orthorhombic Ge₇C (space group Amm2)
functional: LDA
density of states within about 0.2 eV of the Fermi level: 0.124 states/eV per atom

MoRuNiAl (space group F-43m)
functional: r2SCAN
density of states within about 0.2 eV of the Fermi level: 0.989 states/eV per atom
mean Fermi velocity: 2.245 10⁵ m/s
spin polarisation near the Fermi level: -57.63 %
largest spin moment on one atom: 0.675 μB

InPbTe (space group R-3m)
functional: rev-vdW-DF2
density of states within about 0.2 eV of the Fermi level: 0.196 states/eV per atom

TaMo5 (space group Cmmm)
functional: AM05
density of states within about 0.2 eV of the Fermi level: 0.502 states/eV per atom

V2CuC (space group R-3m)
functional: r2SCAN+SOC
density of states within about 0.2 eV of the Fermi level: 0.763 states/eV per atom
mean Fermi velocity: 2.847 10⁵ m/s

cubic V₆GeSn (space group Pm3̄)
functional: r2SCAN
density of states within about 0.2 eV of the Fermi level: 1.470 states/eV per atom

trigonal TaPd₂P₂ (space group P3̄m1), cell parameters taken from ZrPd₂P₂
functional: M11-L
density of states within about 0.2 eV of the Fermi level: 0.532 states/eV per atom

trigonal As₃AlN₃P (space group P3m1)
functional: r2SCAN
density of states within about 0.2 eV of the Fermi level: 0.240 states/eV per atom